Cadmium in an interstitial position in monoclinic Sn3S4 (space group C2/m, monoclinic) was studied in a hydrogen-like model (on r²SCAN+rVV10's band mass) (remark: a hydrogen-like estimate), where its depth of the donor charge transition level from the CBM equals 0.00 eV and its depth of the defect's deepest level from the nearer band edge equals 0.01 eV.